rev-vdW-DF2 run on OH-terminated amorphous SiO2 (4.1 OH nm⁻²), band of the Si-O stretch of O bonded to Hf and Si (one mode per cell) at the reacting site after the step O-H* + O-Hf(OMe)3* → (O)2Hf(OMe)2* + MeOH (earlier: Hf(OMe)4 monomer binds at O-H and loses OMe as MeOH), cell area 1.5 nm² (remark: such values missed their lab check in r2SCAN+rVV10; one small patch, and a learned potential made the glass; the product may have lower forms) finished: harmonic normal-mode frequency = 1001 cm-1